Calculated properties

| formula | space group | system | measured | theory | remark | result |
|---|---|---|---|---|---|---|
| (0 0 1) La2PdAs surface | Cmcm, no. 63 | 8.7 Å film | - | r2SCAN meta-GGA | - | surface energy γ 1.12 J m⁻² |
| InGa6P2As5 | Cm, no. 8 | Ga_P⁰ defect (next to 2 Ga and 2 In), 28-atom cell, from the pure elements | - | r2SCAN meta-GGA | - | E_form 2.39 eV |
| W6Mo | C2/m | (100) surface, 9.0 Å film | - | DFT (PBEsol) | - | density of electronic states g(E) within roughly 0.2 eV on either side of the Fermi level 0.738 states/eV per atom |
| CsErS2 | R-3m, no. 166 | - | - | r2SCAN meta-GGA | - | largest single-site spin moment (m_max) 2.800 μ_B |
| CaCo6Sb4 | P-6m2, no. 187 | Va_Co⁰ defect (10-fold site), 33-atom cell | - | r2SCAN+rVV10 | - | density of electronic states g(E) within roughly 0.4 eV on either side of the Fermi level 0.579 states/eV per atom; spin polarization near EF -26.02 %; net μ_spin per cell 17.77 μ_B; largest single-site spin moment (m_max) 1.386 μ_B |
| (1 0 1) Rb2TeCl2Br4 surface | I4/m, no. 87 | 18.3 Å film | - | DFT (PBEsol) | doubtful: the cells may differ in a second way, such as a distortion that only some of them made, so their differences needn't come from the stated change | surface energy γ 0.04 J m⁻² |
| (1 1 0) ScFeAl2 surface | P4/mmm, no. 123 | 6.2 Å film | - | DFT (PBEsol) | doubtful | spin polarization near EF -30.78 % |
| Y3IrPdAgIn3 | P3, no. 143 | Sn_In defect, 1 in 9 | - | HSE06 hybrid DFT | - | substitution energy E_sub -0.30 eV |
| (0 1 0) BaPtZn3 surface | Cmc2_1, no. 36 | 12.0 Å film | - | vdW-DF-C09 | - | WF 1.73 eV |
| Pb7Se6Te | R-3m, no. 166 | Va_Pb⁰ defect (site 1 of 4), 42-atom cell, from the pure elements | - | r2SCAN+rVV10 | - | E_form 2.37 eV |
| (10-10) SiO2 surface | R32, no. 155 | 4.6 Å film | SiO2 (quartz, P3121): surface energy = 1.03 J/m² (single crystal, (10-10) face, fracture surface energy, may include dissipation, double cantilever beam cleavage) | DFT (PBEsol) | - | surface energy γ 1.10 J m⁻² |
| Sn3S4Se2 | C2/m, no. 12 | - | - | PET-MAD-S 1.6+D3(BJ) (machine-learned potential) | - | mean atomic volume 24.0 Å³ per atom |